Computed values

Hg4Cd3S4Se3 in R3m, no. 160 was studied in Stillinger-Weber (force field), where its mean atomic volume equals 26.2 Å^3/atom.
Within rev-vdW-DF2, B6N5P in R32, no. 155 (under 1 GPa) is found to have a mean atomic volume of 10.0 Å^3/atom.
HgSTe4 in Pmmn was studied in r²SCAN, where its mean atomic volume equals 33.1 Å^3/atom.
ordered Cd0.5Hg0.5S in Pmn21, no. 31 was studied in GGA-PBE, where its mean atomic volume equals 26.5 Å^3/atom.